With r²SCAN+rVV10, we obtain for ordered GeTe0.25Se0.75 in R-3m a magnetization M of 0.0 μB per atom. Calculations on double perovskite strontium yttrium tantalate with r²SCAN yield a ΔHf of -3.5 eV/atom. With r²SCAN+rVV10, we obtain for ordered CsSbTe0.25SeS0.75 in P-1 a magnetization M of 0.0 μB per atom. With r²SCAN, we obtain for the (11-22) face of Hf5InSb3 in P6_3/mcm a WF of 4.0 eV. With HSE, we obtain for Cs11Sb3O13 in P1 a calculated minimum direct band gap of 2.16 eV. Calculations on BaMgO2 in Cmcm with r²SCAN yield a calculated energy gap of 3.7 eV. With HSE, we obtain for TiGe3O8 in P2_1/c a calculated minimum direct band gap of 3.61 eV and a calculated fundamental gap including spin–orbit effects of 3.61 eV. Calculations on Rb2GdScO4 in P2/m with r²SCAN+rVV10 yield a ρ_calc of 5.68 g/cc, a decomposition energy (negative if stable) of 32 meV per atom and a cohesive energy per atom of 5.63 eV/atom. With r²SCAN, we obtain for LaAu2Ge2 in I4/mmm a ρ_calc of 10.75 g/cc, a decomposition energy (negative if stable) of -19 meV per atom, a cohesive energy per atom of 4.34 eV/atom and a N(EF) of 0.27 per eV per atom. With r²SCAN+rVV10, we obtain for Mg2In2Se5 in R3m a bulk modulus B of 44 GPa. Calculations on CuNiVO4 in P-1 with r²SCAN+U yield an atomic volume of 14 Å3/atom. With r²SCAN, we obtain for LiTl2In3F12 in R-3m a magnetization M of 0.0 μB per atom. With r²SCAN, we obtain for WGaSn in P4/nmm a bulk modulus B of 152 GPa. Calculations on P on S's site in Ag2BeSiS4 in I-4 with the study of a defect (r²SCAN, against HSE06's band edges) yield a formation energy of the defect with the Fermi level at mid-gap, under growth conditions that favour it of 1.14 eV. Calculations on GeSi7 in P-43m with r²SCAN yield an atomic volume of 20 Å3/atom. With r²SCAN, we obtain for Ag3In4O8 in R-3m a magnetization M of 0.0 μB per atom. With HSE, we obtain for PbZn(BO3)2 in R-3 a calculated energy gap of 3.0 eV. With r²SCAN, we obtain for the (010) face of Sr16Sn7TeO32 in P2/m a surface energy of 0.9 J m-2. With r²SCAN+rVV10, we obtain for the (001) face of Sr2BiInO6 in P2_1/c (against: water) (remark: from the mean of two faces 1.6 eV apart; about 1.5 eV more on a face of like energy) an ionization potential (semilocal DFT) of 5.51 eV and an electron affinity at the semilocal level of 3.96 eV. Calculations on ordered Hg0.5Cd0.5P2 in P2_1/c with r²SCAN+rVV10 yield a shear modulus μ of 29 GPa and a tensile modulus of 75 GPa. Calculations on a neutral tellurium vacancy defect in Ag2HgSnTeS3 in Cm (tellurium chemical potential at its upper limit) with r²SCAN+rVV10 yield a formation energy E_f of 1.2 eV. Calculations on Ti3GeSiN6 in P2_1/m (nonmagnetic calculation) with r²SCAN yield a ρ_calc of 4.78 g/cc, a cohesive energy per atom of 6.00 eV/atom and a N(EF) of 0.236 per eV per atom. Calculations on CsY4Bi3Te2 in R-3m with r²SCAN+rVV10 yield a bulk modulus B of 45 GPa. With r²SCAN, we obtain for CBTS (BaCu2SnS4) in C222_1 a ΔHf of -0.9 eV/atom.